Q: What does HSE06 give for a phosphorus–manganese defect pair (P_N–Mn_Ga) in wurtzite GaN (charge 0, spin 2, about C3v symmetry, nucleus: P with 1 Mn at 2.24 Å and 3 Ga at 2.24 Å, part of the defect, 2.24 Å from the atom with the most spin) (remark: the isotropic part lacks core polarization)?
A: The ³¹P A-tensor principal component of least magnitude is -47.2 MHz, the intermediate-magnitude principal value of the ³¹P hyperfine tensor is -47.2 MHz and the ³¹P HFC A_zz (principal value of largest magnitude) is -103 MHz.

Q: What does HSE06 give for a vacancy–phosphorus defect pair (V_O–P_Si) in zircon-type ZrSiO₄ (charge 0, spin 1/2, about Cs symmetry, nucleus: P with 3 O at 1.60 to 1.63 Å, part of the defect, 3.08 Å from the atom with the most spin) (remark: the isotropic part lacks core polarization)?
A: The ³¹P A-tensor principal component of least magnitude is 914 MHz, the intermediate-magnitude principal value of the ³¹P hyperfine tensor is 931 MHz and the ³¹P HFC A_zz (principal value of largest magnitude) is 990 MHz.